Simulation summary

Within DD-RSH-CAM, Zr on the Al site (ZrAl) in 2H-AlN (remark: this method missed its lab check on levels) is found to have an emission width at 300 K (hole capture at charge 0) of 0.64 eV.

A substitutional Ce impurity (CeC) in C (Fd3̄m, cubic) was studied in HSE06 hybrid DFT (remark: not converged with the cell's size; not checked against measurements), where its emission width at 300 K (electron capture at charge +1) equals 0.45 eV.

Within DD-RSH-CAM, W on the Y site (WY) in cubic Y₂O₃ (on the 8a site with 6 O neighbours at a mean 2.28 Å) is found to have an emission width at 300 K (hole capture at charge +2) of 0.77 eV.

N on the O site (NO) in ferroelectric orthorhombic ZrO₂ (on the 4a site with 3 Zr + 1 O neighbours at a mean 2.23 Å) was studied in HSE06 hybrid DFT (remark: a charge may not be stable; not checked against measurements), where its emission width at 300 K (electron capture at charge 0) equals 0.68 eV.

Within DD-RSH-CAM, Mo on the Ge site (MoGe) in cristobalite-like GeSe₂ (I4̄2d, tetragonal) is found to have an emission width at 300 K (hole capture at charge -1) of 0.39 eV.

Within HSE06 hybrid DFT, H on Te's site in 2H-MoTe2 (P63/mmc) (remark: this method missed its lab check on levels) is found to have an emission width at 300 K (hole capture at charge -1) of 0.19 eV.

Interstitial Mo in Si2ON2 (Cmc21) was studied in HSE06 hybrid DFT (remark: a lower state may be missing; this method missed its lab check on levels), where its emission width at 300 K (electron capture at charge +2) equals 0.82 eV.

Interstitial Si (Siᵢ) in tetragonal PbTiO₃ (P4mm, tetragonal) was studied in HSE06 hybrid DFT (remark: a lower state may be missing; this method missed its lab check on levels), where its emission width at 300 K (hole capture at charge +3) equals 0.60 eV.

Cr on Nb's site in ferroelectric LiNbO3 (R3c) was studied in DD-RSH-CAM (remark: a charge may not be stable; this method missed its lab check on levels), where its emission width at 300 K (electron capture at charge -1) equals 0.94 eV.

Within HSE06 hybrid DFT, Ge on the Ca site (GeCa) in alpha-CaF₂ (remark: a charge may not be stable) is found to have an emission width at 300 K (hole capture at charge -1) of 0.92 eV.

Within DD-RSH-CAM, Zn on Al's site in alpha-AlF3 (R-3c) (remark: a lower state may be missing; this method missed its lab check on levels) is found to have an emission width at 300 K (electron capture at charge 0) of 1.05 eV.

Ni on the B site (NiB) in B1 N1 (F4̄3m, cubic) was studied in DD-RSH-CAM (remark: this method missed its lab check on levels), where its emission width at 300 K (electron capture at charge 0) equals 0.64 eV.

Ti on the Al site (TiAl) in Al7 In1 N8 (Cm, monoclinic) (an ordered alloy, on the 4b site with 4 N neighbours at a mean 1.90 Å) was studied in HSE06 hybrid DFT (remark: this method missed its lab check on levels), where its emission width at 300 K (hole capture at charge 0) equals 0.64 eV.

Zn on the Si site (ZnSi) in beta-Si₃N₄ was studied in HSE06 hybrid DFT, where its emission width at 300 K (electron capture at charge -1) equals 0.68 eV.

B on P's site in zinc-blende GaP (F-43m) was studied in HSE06 hybrid DFT (remark: may be too deep), where its emission width at 300 K (electron capture at charge -1) equals 0.30 eV.

Cl on C's site in 4H-SiC (P63mc) (on the 2b site with 4 Si neighbours at a mean 1.88 Å) was studied in HSE06 hybrid DFT, where its emission width at 300 K (hole capture at charge +2) equals 0.45 eV.